Simulation summary

one-shot HSE06 on r2SCAN+rVV10 orbitals and geometries predicts that a free-standing (-111) slab of monoclinic (P21/c) HfO2 with 6 cation layers (2 substitutional Al (Hf site, second cation layer) and 1 V_O per 44 Å² supercell, clean slab) (remark: the same calculation in r2SCAN+rVV10 missed its lab check) has an Al segregation energy ΔE_seg (mid-film reference, negative when energetically preferred) of -0.296 eV per Al.